At the DFT (r2SCAN) level, the (0 0 1) monoclinic Cu2CdGeSeS3 surface in #8 (remark: may be polar) shows a specific surface energy of 1.0 J/m^2.

According to hybrid DFT (HSE06), CdSnP2 chalcopyrite has a formation energy E_f of the most favorable swap defect between two different elements of 1.01 eV.

According to DFT (LDA), neutral V_Ga in Cr2GaC MAX phase has a vacancy-induced change in total magnetic moment of 0.00 Bohr magnetons.

At the r2SCAN+U level, monoclinic VMoO2 in #7 shows a largest site-resolved magnetic moment of 2.03 Bohr magnetons, a saturation magnetisation μ_0M_s of 0.00 T and an energetic preference for ferromagnetism over the lowest-lying alternative ordering of -341 meV per magnetic atom.

At the hybrid DFT (HSE06) level, DyTaO4 in P2/c (remark: 4f levels left out) shows a theoretical energy gap of 5.7 eV.

At the DFT (r2SCAN) level, the (1 0 0) tetragonal Mg2WPd9 surface in #123 shows a specific surface energy of 1.8 J/m^2.

At the HSE06, as a correction to r2SCAN+rVV10 level, the (1 1 0) tetragonal Ga2SnTe surface in #122 shows a HSE06 ionization potential of 4.68 eV and an electron affinity χ calculated with HSE06 of 3.80 eV.

At the DFT (r2SCAN) level, Cd5Te4S in R3m shows a net spin moment of 0.0 μB/atom.

At the DFT (r2SCAN) level, the (0001) surface of Na2CuIn2 in R-3m shows a work function Φ of 2.3 eV.

At the DFT (r2SCAN) level, neutral V_N in tetragonal HfTi4N4 in #87 shows an E_vac (most electronegative element) of 3.46 eV and a vacancy-induced change in total magnetic moment of 0.00 Bohr magnetons.

At the DFT (r2SCAN) level, triclinic YTi53C27N27 in #1 shows a theoretical energy gap of 0.0 eV.

At the DFT (r2SCAN) level, LiNd4Se5 in I4/m (remark: 4f moments left out) shows a net spin moment of 0.0 μB/atom.

According to r2SCAN+rVV10, hexagonal ZrTiAl in #194 has a ρ_calc of 4.99 g/cc, an energy above the convex hull of competing phases of 36 meV/atom, an atomization energy per atom of 5.24 eV per atom and a D(EF) of 0.92 per eV per atom.

According to r2SCAN+rVV10, rhombohedral KZr4Te8 in #166 has a ρ_calc of 5.00 g/cc, an energy above the convex hull of competing phases of 10 meV/atom, an atomization energy per atom of 4.55 eV per atom and a D(EF) of 0.40 per eV per atom.

According to DFT (r2SCAN), YTi4N4 in I4/m has a bulk modulus K of 212 GPa.

According to DFT (r2SCAN), the (1 1 4) tetragonal Ba2Fe2OS2F2 surface in #139 has a specific surface energy of 0.6 J/m^2.

According to DFT (r2SCAN), triclinic Fe2Co13 in #2 has a cell volume per atom of 11 A^3/atom.

At the r2SCAN+rVV10 level, PtHg7As16 in P-1 shows a bulk modulus K of 39 GPa.

At the HSE06 with spin-orbit coupling where it matters, at 300 K level, scheelite-type AgTcO4 shows a density of states effective mass for electrons mde with the HSE06 hybrid functional of 2.15 m_e.

At the DFT (r2SCAN) level, cubic Zr3Cd3O in #227 shows a net spin moment of 0.0 μB/atom.

According to QSGW, rhombohedral Ge2TeSe in #166 has a minimum direct band gap (QSGW) of 0.52 eV.

At the r2SCAN+rVV10 level, monoclinic InSb2Se3 in #12 shows a rigidity modulus of 7 GPa and an E of 20 GPa.

According to DFT (r2SCAN), Mg2ZrO4 in C2/m has a ρ_calc of 3.76 g/cc, an energy above the convex hull of competing phases of 98 meV/atom and an atomization energy per atom of 6.13 eV per atom.

At the DFT (r2SCAN) level, monoclinic Sc6SbS5 in #12 shows a bulk modulus K of 96 GPa.